Formula	Symmetry	System	Theory	Result
RbK2Bi	P63/mmc	temperature: 600	self-consistent phonons (a learned potential corrected by r2SCAN+rVV10, on DFT's structure as the potential relaxed it when warm)	SCPH lowest static phonon frequency of the superlattice at 600 K with an interatomic potential corrected to the r2SCAN level -16 1/cm; static-limit frequency of the lowest-lying mode that doubles the unit cell, from SCPH at 600 K with a machine-learned potential corrected to the r2SCAN level 5 1/cm; static SCPH frequency of the lowest zone-center optical mode at 600 K using an r2SCAN-corrected MLIP 24 1/cm; anharmonicity score σ^A at 600 K from SCPH using an r2SCAN+rVV10-corrected MLIP 0.52; anharmonicity measure σ^A at 600 K without zero-point motion (SCPH, r2SCAN-corrected potential) 0.53
CsBa3SnBi	R3m	temperature: 600	self-consistent phonons (a learned potential corrected by r2SCAN, on DFT's structure as the potential relaxed it when warm)	SCPH lowest static phonon frequency of the superlattice at 600 K with an interatomic potential corrected to the r2SCAN level 18 1/cm; static-limit frequency of the lowest-lying mode that doubles the unit cell, from SCPH at 600 K with a machine-learned potential corrected to the r2SCAN level 18 1/cm; static SCPH frequency of the lowest zone-center optical mode at 600 K using an r2SCAN-corrected MLIP 33 1/cm; static frequency of the softest zone-centre optic mode, when that mode is polar, from SCPH at 600 K using an r²SCAN-corrected interatomic potential 33 1/cm; anharmonicity score σ^A at 600 K from SCPH using an r2SCAN-corrected MLIP 0.38; vibrational free energy F_vib at T = 600 K (SCPH, r²SCAN-corrected ML potential) -301.9 meV per atom